Zr5HfN6 in No. 187 was studied in GGA-PBE, where its DOS within ~0.4 eV of EF equals 0.272 states/eV per atom.
LiInO in No. 123 was studied in GGA-PBE, where its DOS within ~0.4 eV of EF equals 0.174 states/eV per atom.
Janus PtSSe in No. 156 (P3m1-type order, 50% pairs of dissimilar atoms) was studied in DFT-LDA (remark: doubtful), where its DOS within ~0.4 eV of EF equals 0.208 states/eV per atom.
Within GGA-PBEsol, V2FeCuO7 in No. 5 is found to have a DOS within ~0.4 eV of EF of 0.470 states/eV per atom, a spin polarization P close to the Fermi level of -49.74 % and a largest atomic spin magnetic moment of 3.770 Bohr magnetons.